Calculated properties

| Compound | System | Method | Remark | Result |
|---|---|---|---|---|
| initially bare Si-Co-Si-trilayer-terminated CoSi2(111) after adsorption of 24.6 O per nm² | cell area 1.10 nm² | r²SCAN+rVV10 | a rebuilt layer, which a real surface needn't reach; the slab may be too thin | ⟨q_Bader⟩ before modification, surface Co sites taking up 1 added O -1.02 e; mean net atomic charge (Bader) after modification, surface Co with 1 added O neighbors -0.32 e; mean interatomic distance, prior to modification, along the Co–Si back bonds that stay intact, for surface Co binding 1 added O 2.283 Å; average backbond length to Si after the modification for surface Co bound to 1 of the added O (intact backbonds only) 2.274 Å |
| HBr-modified α-Al2O3(1-102) (4.1 molecules/nm² adsorbed on the bare surface) | cell area 1.22 nm² | r²SCAN+rVV10 | - | ⟨q_Bader⟩ before modification, surface O sites taking up 1 added H -1.70 e; mean net atomic charge (Bader) after modification, surface O with 1 added H neighbors -1.55 e; mean interatomic distance, prior to modification, along the O–Al back bonds that stay intact, for surface O binding 1 added H 1.845 Å; average backbond length to Al after the modification for surface O bound to 1 of the added H (intact backbonds only) 1.951 Å |
| SrO-ended tetragonal SrTiO3(001) after HCl adsorption at 9.9 per nm² on the bare surface | cell area 1.21 nm² | r²SCAN+rVV10 | a rebuilt layer, which a real surface needn't reach | ⟨q_Bader⟩ before modification, surface O sites taking up 1 added H -1.37 e; mean net atomic charge (Bader) after modification, surface O with 1 added H neighbors -1.29 e; mean length of the intact back bonds to Sr, Ti before the modification (surface O bonded to 1 H of the added atoms) 2.359 Å; mean length of the intact back bonds to Sr, Ti after the modification (surface O bonded to 1 H of the added atoms) 2.383 Å |
| Ru(10-10) slab, initially bare, with H surface coverage of 6.5 atoms per square nanometre | cell area 0.92 nm² | r²SCAN+rVV10 | its electronic state is in doubt; r2SCAN+rVV10's magnetism here may be an artefact | ⟨q_Bader⟩ before modification, surface Ru sites taking up 1 added H -0.04 e; mean net atomic charge (Bader) after modification, surface Ru with 1 added H neighbors 0.07 e; mean Ru–Ru back-bond length before modification, for back bonds that stay intact, surface Ru bonded to 1 of the added H 2.627 Å; avg. Ru-Ru back bond length, modified surface, intact bonds, surface Ru with 1 added H 2.642 Å |
| (0001) surface of GaN, three quarters of its topmost gallium atoms capped by NH2 and the remainder by NH3, after exchanging 2.9 NH2 per square nanometer for bromine | cell area 1.05 nm² | r²SCAN+rVV10 | a rebuilt layer, which a real surface needn't reach; the polar slab has an unscreened field | mean q_Bader(Ga) before modification, lifted surface Ga bonded to 1 added Br atoms 1.67 e; mean Bader charge on the modified surface, lifted Ga bonded to 1 added Br 1.66 e |
| H-terminated Si(110) (one H per top Si atom) with 1.6 HF per nm² adsorbed | cell area 1.25 nm² | r²SCAN+rVV10 | a rebuilt layer, which a real surface needn't reach | ⟨q_Bader⟩ before modification, surface Si sites taking up 1 added H 0.67 e; mean net atomic charge (Bader) after modification, surface Si with 1 added H neighbors 1.36 e |
| a rearranged form of bare C54-TiSi2(001), after adsorbing 0.6 N per nm² | 1.57 nm² cell | r²SCAN+rVV10 | a rebuilt layer, which a real surface needn't reach | ⟨q_Bader⟩ before modification, surface Si sites taking up 1 added N -0.73 e; mean net atomic charge (Bader) after modification, surface Si with 1 added N neighbors 0.46 e; mean length of the intact back bonds to Si, Ti before the modification (surface Si bonded to 1 N of the added atoms) 2.660 Å; mean length of the intact back bonds to Si, Ti after the modification (surface Si bonded to 1 N of the added atoms) 2.620 Å |
| amorphous Si2N2O slab with 1.7 NH2, 3.4 OH and 3.4 NH per square nanometre, after adsorbing 3.4 HF per square nanometre | cell area 1.18 nm² | r²SCAN+rVV10 | a rebuilt layer, which a real surface needn't reach; one patch of a glass that a learned potential made; the starting surface has a lower form | mean q_Bader(O) before modification, lifted surface O bonded to 1 added H atoms -1.69 e; mean Bader charge on the modified surface, lifted O bonded to 1 added H -1.47 e |
| AlN(0001) (0.75 ML OH and 0.25 ML H2O filling the Al top sites) + 1.0 HCl adsorbed per nm² | cell area 1.00 nm² | r²SCAN+rVV10 | a rebuilt layer, which a real surface needn't reach; the polar slab has an unscreened field; the starting surface has a lower form | ⟨q_Bader⟩ before modification, surface N sites taking up 1 added H -2.49 e; mean net atomic charge (Bader) after modification, surface N with 1 added H neighbors -2.00 e; mean interatomic distance, prior to modification, along the N–Al back bonds that stay intact, for surface N binding 1 added H 1.890 Å; average backbond length to Al after the modification for surface N bound to 1 of the added H (intact backbonds only) 1.901 Å |
| bare buckled-dimer Ge(100), p(2×2) cell, following iodine adsorption to 1.6 × 10¹⁴ cm⁻² | cell area 1.28 nm² | r²SCAN+rVV10 | - | ⟨q_Bader⟩ before modification, surface Ge sites taking up 1 added I 0.07 e; mean net atomic charge (Bader) after modification, surface Ge with 1 added I neighbors 0.25 e; mean Ge–Ge back-bond length before modification, for back bonds that stay intact, surface Ge bonded to 1 of the added I 2.499 Å; avg. Ge-Ge back bond length, modified surface, intact bonds, surface Ge with 1 added I 2.486 Å |